Simulation summary

* tetragonal Ge4In6Tb11 (I4/mmm, no. 139): r²SCAN dNN(Tb–Ge) 2.82 angstrom, smallest indium–indium separation d_min 2.95 angstrom, dNN(Tb–In) 3.09 angstrom
* monoclinic Ga9Ir2 (P21/c, no. 14): r²SCAN N(EF) with SOC 0.21 per eV per atom
* cubic EuO6SrTiZr (F-43m, no. 216): r²SCAN electron occupation of the 3d subshell per titanium atom 2.0, centre of gravity of the occupied Ti 3d states with respect to the Fermi energy -6.09 eV, electron occupation of the 2p subshell per oxygen atom 5.0, centre of gravity of the occupied O 2p states with respect to the Fermi energy -5.02 eV
* monoclinic NbO8P2Rb (P21/c, no. 14): r²SCAN electron density-of-states effective mass 9.6 m_0, Nc at 300 K 7.5e+20 cm^-3, splitting between the lowest and second-lowest conduction bands 0.00 eV, mh 15 m_0, effective hole mass for density of states calculations 11 m_0, VB effective density of states at 300 K 9.5e+20 cm^-3